Ca3AlP3 (Pnma); r²SCAN; volume per atom: 22.8 Å3/atom
Rh17Ge22 (I-42d); r²SCAN; volume per atom: 16.0 Å3/atom